Calculated properties

According to DFT-r2SCAN, Li on Si's site in zinc-blende GeSi (space group F-43m) has a Bader charge of the Li atom in charge state 0 of 0.84 e and a Bader charge of the Li atom in charge state -2 of 0.81 e.

At the harmonic transition-state theory on rev-vdW-DF2 level, the formation of CH3C* and H* from CH3CH* on the Mo/N-terminated β-Mo2N(001) slab (remark: this method missed its lab check on barriers) shows a decadic logarithm of the forward rate coefficient in s⁻¹ at 200 °C of 13.0, a decadic logarithm of the forward rate coefficient in s⁻¹ at 300 °C of 13.1, a decadic logarithm of the forward rate coefficient in s⁻¹ at 400 °C of 13.1 and a base-10 logarithm of the per-site reverse rate constant in s⁻¹ at 300 °C and unit coverages of 6.7.